Simulation summary

According to r²SCAN, a monoclinic CdSnZn2Te4(100) slab [C2/m] (d_slab = 20.5 Å) has a surface energy of 0.22 J/m2.